DFT results

SevenNet-l3i5 (machine-learned potential) gives trigonal ordered Sc₀.₅Ga₀.₅N in No. 156 (+3.6% [112̄0]/[0001] shear strain) a strain energy per atom of 2.499 meV atom⁻¹ and a shear component of the stress tensor of 1.685 GPa.
GFN1-xTB (tight binding) gives tetragonal ordered InSb₀.₂₅As₀.₅P₀.₂₅ in No. 111 (-1% biaxial strain parallel to (110)) a strain energy per atom of -8.274 meV atom⁻¹ and a direction-averaged in-plane stress σip (positive for tension) of 1.794 GPa.
PBE predicts that trigonal ordered Mg₀.₅Zn₀.₅Se in No. 156 (+1% uniaxial deformation along [11̄00], cell otherwise fixed) has a strain energy per atom of 0.527 meV atom⁻¹ and a uniaxial normal stress (compression negative) of 0.766 GPa.
PBEsol predicts that orthorhombic CuCo₂O₂S₂ in No. 74 (-0.5% uniaxial strain parallel to [001]) has a strain energy per atom of 0.106 meV atom⁻¹ and a uniaxial normal stress (compression negative) of -0.518 GPa.
SevenNet-0 (machine-learned potential) gives Ba2CaTi3O9 in P4/mmm (+0.5% biaxial strain in the (001) plane) a strain energy per atom of 0.632 meV atom⁻¹ and a direction-averaged in-plane stress σip (positive for tension) of 1.587 GPa.
GFN1-xTB (tight binding) gives cubic Ti₅SiN₈ in No. 216 (+2% biaxial strain parallel to (001)) a strain energy per atom of 5.836 meV atom⁻¹ and a direction-averaged in-plane stress σip (positive for tension) of 4.883 GPa.
PET-MAD-S 1.6 (machine-learned potential) gives KLaZrTiO6 in I-4 (-1.5% biaxial strain in the (001) plane) a strain energy per atom of 5.479 meV atom⁻¹ and a direction-averaged in-plane stress σip (positive for tension) of -4.637 GPa.
SevenNet-l3i5 (machine-learned potential) predicts that Al3InP4 in P-43m (-0.5% biaxial strain in the (001) plane) has a strain energy per atom of 0.357 meV atom⁻¹ and a direction-averaged in-plane stress σip (positive for tension) of -0.523 GPa.
PW91 predicts that monoclinic Pd₂HgAg in No. 12 (+2% biaxial strain parallel to (010)) (remark: doubtful: it includes the strain energy of another functional's geometry) has a strain energy per atom of 6.485 meV atom⁻¹.
GFN1-xTB (tight binding) predicts that rock salt lead(II) telluride ((001)-plane biaxial strain: +1%, cell clamped out of plane) has a strain energy per atom of 5.656 meV atom⁻¹ and a direction-averaged in-plane stress σip (positive for tension) of 2.906 GPa.
PBE gives tetragonal Ca₂TiSiO₆ in No. 123 (-2.25% uniaxial deformation along [001], cell otherwise fixed) a strain energy per atom of 6.111 meV atom⁻¹ and a uniaxial normal stress (compression negative) of -8.077 GPa.
PBE gives Na3As-type trirubidium arsenide (+1% biaxial strain parallel to (0001)) a strain energy per atom of 0.700 meV atom⁻¹ and a direction-averaged in-plane stress σip (positive for tension) of 0.244 GPa.
PET-MAD-S 1.6 (machine-learned potential) predicts that ScGaMgO4 in R3m (+3% biaxial strain in the (10-10) plane) has a strain energy per atom of 15.64 meV atom⁻¹ and a direction-averaged in-plane stress σip (positive for tension) of 7.265 GPa.
rev-vdW-DF2 gives rhombohedral Zn₃GeO₄ in No. 160 ((0001)-plane biaxial strain: +1%, cell clamped out of plane) a strain energy per atom of 1.818 meV atom⁻¹ and a direction-averaged in-plane stress σip (positive for tension) of 2.573 GPa.
PET-OMAD-S (machine-learned potential) gives a sheet of PdTa2S5Se (+3% uniaxial strain along a shortest lattice vector, other dimensions held) a strain energy per atom of 8.740 meV atom⁻¹ and a uniaxial membrane stress (negative in compression) of 2.771 N/m.
PET-MAD-S 1.6 (machine-learned potential) predicts that low quartz (silicon dioxide) (+1% uniaxial strain parallel to [112̄0]) has a strain energy per atom of 0.315 meV atom⁻¹ and a uniaxial normal stress (compression negative) of 0.784 GPa.
PBE gives W2MoSi6 in Fmmm (+1.6% uniaxial strain along [010], other dimensions held) a strain energy per atom of 5.273 meV atom⁻¹ and a uniaxial normal stress (compression negative) of 7.682 GPa.
WC gives rhombohedral ordered In₀.₅Ga₀.₅As₀.₇₅Sb₀.₂₅ in No. 160 (-0.75% uniaxial strain parallel to [0001]) a strain energy per atom of 0.484 meV atom⁻¹ and a uniaxial normal stress (compression negative) of -0.742 GPa.
MACE-MPA-0 (machine-learned potential) predicts that orthorhombic PdAg₅Sn₂ in No. 25 (+1% biaxial strain parallel to (100)) has a strain energy per atom of 1.098 meV atom⁻¹ and a direction-averaged in-plane stress σip (positive for tension) of 0.915 GPa.
PBEsol gives GeTiO4 in P-3m1 (+2.25% uniaxial strain along [11-20]) a strain energy per atom of 2.295 meV atom⁻¹ and a uniaxial normal stress (compression negative) of 1.488 GPa.
PBEsol gives Li4NCl in R-3m (-3% biaxial strain in the (0001) plane) a strain energy per atom of 9.586 meV atom⁻¹ and a direction-averaged in-plane stress σip (positive for tension) of -4.020 GPa.
SevenNet-0 (machine-learned potential) gives NiAgSi4 in P4/mmm (-3% biaxial strain in the (001) plane) a strain energy per atom of 7.620 meV atom⁻¹ and a direction-averaged in-plane stress σip (positive for tension) of -2.611 GPa.
SevenNet-0 (machine-learned potential) predicts that monoclinic SnWO₅ in No. 6 (+0.75% biaxial strain parallel to (001)) has a strain energy per atom of 1.021 meV atom⁻¹ and a direction-averaged in-plane stress σip (positive for tension) of 1.597 GPa.
SevenNet-l3i5 (machine-learned potential) gives In2Ga3Sb5 in R3m (+2% biaxial strain in the (0001) plane, other dimensions held) a strain energy per atom of 6.118 meV atom⁻¹ and a direction-averaged in-plane stress σip (positive for tension) of 1.481 GPa.
MACE-MPA-0 (machine-learned potential) predicts that monoclinic PdNi₇Si₈ in No. 6 ((010)-plane biaxial strain: +1%, cell clamped out of plane) has a strain energy per atom of 2.763 meV atom⁻¹ and a direction-averaged in-plane stress σip (positive for tension) of 3.458 GPa.
PET-MAD-S 1.6 (machine-learned potential) gives monoclinic NbTi₃Si₂Ge₂ in No. 6 (+1.5% biaxial strain parallel to (001)) a strain energy per atom of 4.914 meV atom⁻¹ and a direction-averaged in-plane stress σip (positive for tension) of 3.091 GPa.
BLYP predicts that tetragonal ordered Ga₀.₂₅Al₀.₇₅N in No. 115 (-3.6% biaxial strain parallel to (110)) has a strain energy per atom of 26.94 meV atom⁻¹ and a direction-averaged in-plane stress σip (positive for tension) of -11.22 GPa.
r2SCAN predicts that trigonal In₆NP₃Sb₂ in No. 156 (-0.8% uniaxial strain parallel to [11̄00]) has a strain energy per atom of 0.326 meV atom⁻¹ and a uniaxial normal stress (compression negative) of -0.491 GPa.
GFN1-xTB (tight binding) gives CuAu-ordered GaP₀.₅As₀.₅ in No. 115 (+1% biaxial strain parallel to (001)) a strain energy per atom of 1.337 meV atom⁻¹ and a direction-averaged in-plane stress σip (positive for tension) of 0.917 GPa.
MACE-MPA-0 (machine-learned potential) predicts that CuFe in P-6m2 (-1% biaxial strain in the (10-10) plane) has a strain energy per atom of 1.442 meV atom⁻¹ and a direction-averaged in-plane stress σip (positive for tension) of -1.983 GPa.
MACE-MPA-0 (machine-learned potential) gives spinel cobalt rhodium oxide (+2% biaxial strain parallel to (001)) a strain energy per atom of 4.871 meV atom⁻¹ and a direction-averaged in-plane stress σip (positive for tension) of 3.497 GPa.
PBEsol predicts that monoclinic ordered Ge₀.₇₅Si₀.₂₅ in No. 8 (-3% biaxial strain parallel to (001)) (remark: doubtful) has a strain energy per atom of 20.70 meV atom⁻¹.